| Compound | System | Method | Remark | Free-surface segregation energy from a substitutional site in bulk Cu (negative if bound) (solute at its most stable site on either fracture surface) [eV] |
|---|---|---|---|---|
| P at the Σ13 symmetric tilt grain boundary of fcc Cu with boundary plane (320) and tilt axis [001] | one solute atom per 0.69 nm² | r2SCAN | not checked against measurements | -1.58 |